(110) CdNi$_{2}$Pr$_{2}$ surface in P4/mbm, top layer Pr, then 2 Cd by DFT-r2SCAN -> work function 3.0 eV
(0001) hexagonal AlPdY surface, top layer Y$_{3}$Pd, then Pd$_{2}$Al$_{3}$ by DFT-r2SCAN -> work function 3.4 eV
La6Ni6P17 in I-43m, (110) surface, ending in La2P5 over 2 P by DFT-r2SCAN -> work function 4.1 eV
(001) CuAu-type InMg surface, top layer In, then Mg by DFT-r2SCAN -> work function 4.3 eV
CaNi2P2 in I4/mmm, (103) surface, ending in Ni over P by DFT-r2SCAN -> work function 3.8 eV
(121) CN$_{3}$Ti$_{4}$ surface in P2/c, top layer CN3Ti4, then CN3Ti4 by DFT-r2SCAN -> work function 3.0 eV
(110) chromium(II) hydride surface in I4/mmm, top layer 2 H, then Cr by DFT-r2SCAN -> work function 5.0 eV
(101) CGeMn$_{3}$ surface in I4/mcm, top layer Mn, then MnGe by DFT-r2SCAN -> work function 4.4 eV
V2MoFe in Fm-3m, (111) surface, ending in half a plane of Fe over V by DFT-r2SCAN -> work function 4.0 eV
(100) CdNi$_{4}$Yb surface in F$\bar{4}$3m, top layer Cd, then 2 Ni by DFT-r2SCAN -> work function 4.3 eV
(0001) Sn$_{3}$Ti$_{5}$ surface in P6$_{3}$/mcm, top layer 2 Ti, then Ti$_{3}$Sn$_{3}$ by DFT-r2SCAN -> work function 2.9 eV
Zr4CoP in P4/mcc, (100) surface, ending in half a plane of P over Zr by DFT-r2SCAN -> work function 3.9 eV
(001) C$_{2}$NZr$_{8}$ surface in C2/m, top layer Zr$_{4}$C, then N by DFT-r2SCAN -> work function 4.1 eV
Y5Mg13Cu5 in Cmcm, (021) surface, ending in Mg over Mg, Mg (out of YMg2Cu), Mg, Cu, Mg, YMg, YMgCu (out of YMg2Cu) and Mg by DFT-r2SCAN -> work function 3.4 eV
(010) Ag$_{4}$Ca$_{3}$In$_{2}$ surface in C2/m, top layer Ag4Ca3In2, then Ag4Ca3In2 by DFT-r2SCAN -> work function 3.6 eV
(110) C15 Laves phase CeIr$_{2}$ surface, top layer Ir, then CeIr by DFT-r2SCAN -> work function 4.5 eV
Sr2LuIrO6 in P21/c, (010) surface, ending in O over O and Sr by DFT-r2SCAN -> work function 4.8 eV
(01$\bar{1}$2) C$_{3}$Fe$_{17}$Y$_{2}$ surface in R$\bar{3}$m, top layer 3 Fe, then 2 Fe by DFT-r2SCAN -> work function 3.8 eV
(111) CsCl-type MgY surface, top layer Mg, then Y by DFT-r2SCAN -> work function 3.4 eV
Sr2IrIn8 in P4/mmm, (001) surface, ending in 2 In over SrIn by DFT-r2SCAN -> work function 4.0 eV
YRh4Ga2Al in R-3m, (0001) surface, ending in Rh over Ga by DFT-r2SCAN -> work function 4.5 eV
MnSn3 in Cmce, (001) surface, ending in half a plane of Sn over 4 Sn by DFT-r2SCAN -> work function 4.2 eV
Sc5SiS5 in C2/m, (001) surface, ending in ScS over Sc by DFT-r2SCAN -> work function 2.7 eV
ScGa in Cmcm, (001) surface, ending in ScGa over ScGa by DFT-r2SCAN -> work function 3.7 eV